Simulation summary

low-density amorphous InGaZnO4 (4.75 g/cm³), In atom (bonded to 5 O and 1 H; to 6 O without the defect; 2.30 Å from the defect) at an O vacancy holding one H (charge -1; as H on metal; the missing O was bonded to 1 In, 2 Ga and 1 Zn; nearest metals Ga at 1.9 Å, Ga at 2.2 Å, In at 2.3 Å, Ga at 2.9 Å and Zn at 3.0 Å) by HSE06 on r2SCAN geometries (remark: such values missed their lab check, which had only other elements; a learned potential made the glass; metals trap two of the electrons, and in HSE06 such forms are almost never as stable as charge +1) => ¹¹⁵In nuclear quadrupole coupling constant (C_Q) -230 MHz